Calculated properties

MACE-MPA-0+D3(BJ) (machine-learned potential) predicts that Ga3AlO6 (space group R3) (-1.2% uniaxial strain along [1-100]) has a cell volume per atom of 9.4 A^3/atom.
DFT-PBE predicts that Li2CuS2 (space group P-4m2) (P-4m2 order with 100% unlike pairs) has a cell volume per atom of 17.7 A^3/atom.
DFT-r2SCAN predicts that the titanium niobium tantalum carbide TiNb₂TaC₄ (space group P2/m) (+2.4% uniaxial strain parallel to [010]) has a cell volume per atom of 11.1 A^3/atom.
DFT-r2SCAN predicts that LuB₄ (lutetium tetraboride) (space group P4/mbm) (lattice fixed to that of YB₄) has a density of electronic states g(E) within roughly 0.4 eV on either side of the Fermi level of 0.103 states/eV per atom.